Formula  Symmetry  System  Functional  Remark  Result
CrNb7Si8O32  I-42m  -  DFT (r2SCAN)  -  modulus of elasticity in shear 96 GPa; E 252 GPa
TaW3  Fm-3m  S_i  DFT (r2SCAN)  sensitive to the k-mesh  single-atom sulfur binding energy in the host -4.03 eV
Ta48Ge16N  P1  without spin polarization  DFT (r2SCAN)  -  atomic volume 17 A^3/atom
Sr3GeN3  R-3  -  r2SCAN+rVV10  -  magnetic moment 0.0 μB/atom
Sc2ZrCo  Pnma  (010) surface, no spin  DFT (r2SCAN)  -  surface energy 1.4 J m⁻²
SrLaMgSbO6  Pc  -  DFT (r2SCAN)  -  formation enthalpy -2.9 eV/atom
La2ZnSnBi3  P-4m2  (001) slab  r2SCAN+rVV10  -  surface energy 0.8 J m⁻²
wurtzite-derived Mg2SbN3  Cmc21  -  DFT (r2SCAN)  -  formation enthalpy -0.5 eV/atom